Simulation summary

Within SevenNet-l3i5 (machine-learned potential), TiVSi4 (space group Amm2) is found to have a volume of 13.8 Å³ per atom.